First-principles data

compound & symmetry & system & functional & result \\
\hline
wurtzite ZnS & P6$_3$mc, hexagonal & shear strain of +2.25% between the [0001] and [1-100] directions & r²SCAN & energy relative to the unstrained cell 0.915 meV/atom; shear stress 0.665 GPa \\
TaNbCN & R3m, rhombohedral & - & HSE06 & formation energy -0.92 eV per atom \\
Cu4HfTe4 & I-42m & - & B3PW91 & calculated smallest direct gap 2.833 eV \\
Li2CoSnS4 & I-42m & - & LDA & net magnetic moment 0.38 μB per atom \\
ordered PbGe$_{0.5}$Sn$_{0.5}$ & R-3m, rhombohedral & - & PET-OMat-S (machine-learned potential) & lowest optical phonon at the zone centre (negative if imaginary) 10.64 cm⁻¹ \\
Y$_2$S & P6$_3$mc, hexagonal & - & r²SCAN & formation energy -1.52 eV per atom \\
ZrTi$_2$O$_6$ & Cm, monoclinic & - & PBEsol & static dielectric constant 34.6 \\
In$_5$AlAs$_3$P$_3$ & P3m1, trigonal & - & r²SCAN & formation energy -0.41 eV per atom \\
ordered In$_{0.4}$Sc$_{0.4}$Al$_{0.2}$N & R3m, rhombohedral & - & PBEsol & formation energy -0.96 eV per atom \\
ordered Ga$_{0.25}$Al$_{0.25}$In$_{0.5}$N & Pc, monoclinic & - & PET-OMAD-S (machine-learned potential) & formation energy -0.52 eV per atom \\
Te4As3PI4 & P3m1 & +2.4% uniaxial strain along [1-100] & r2SCAN+D3(BJ) & mean transverse strain -0.636 % \\
wolframite-type GaTaO$_4$ & P2/c, monoclinic & -0.5% [100] uniaxial strain & MACE-MPA-0 (machine-learned potential) & energy relative to the unstrained cell 0.171 meV/atom; uniaxial stress, positive in tension -0.998 GPa \\
ZrNi2Cu3 & P6/mmm & - & HSE06 & density of states within about 0.2 eV of the Fermi level 0.413 states/eV per atom \\
AlSiP & P3m1, trigonal & -1.5% [0001] uniaxial strain & PET-OMAD-S (machine-learned potential) & energy relative to the unstrained cell 2.001 meV/atom; uniaxial stress, positive in tension -2.100 GPa \\
ordered Ba$_{0.5}$Sr$_{0.5}$In$_{0.25}$Ga$_{0.75}$Al & I4mm, tetragonal & - & HSE06 & volume 27.6 Å³ per atom \\
EuLiSF & P4/nmm, tetragonal & - & HSE12s & calculated band gap 3.46 eV \\